Computed values

* tilasite (CaMg(AsO4)F), vacant O site, 8f (0.18, 0.44, 0.92): HSE06 (remark: further charges may be stable) (2+/0) charge transition level above the VBM 2.81 eV, (2+/0) charge transition level below the CBM 3.51 eV
* alpha-silicon nitride, P replacing Si, direct coordinates 0.09 0.83 0.29, Wyckoff symbol 6c: r2SCAN with HSE06 band edges (remark: further charges may be stable) (+/−) charge transition level above the VBM 4.33 eV, (+/−) charge transition level below the CBM 1.80 eV
* Tb3ONSe2 (C2/m), N vacancy: r2SCAN with HSE06 band edges (remark: further charges may be stable; 4f levels left out) (3+/2+) charge transition level above the VBM 1.02 eV, (3+/2+) charge transition level below the CBM 1.92 eV, (2+/+) charge transition level above the VBM 1.76 eV, (2+/+) charge transition level below the CBM 1.17 eV
* BaMgBiF (P4/nmm), vacant Mg site: DD-RSH-CAM (remark: further charges may be stable) (2+/0) charge transition level above the VBM 0.31 eV, (2+/0) charge transition level below the CBM 1.40 eV, (0/2−) charge transition level above the VBM 0.51 eV, (0/2−) charge transition level below the CBM 1.20 eV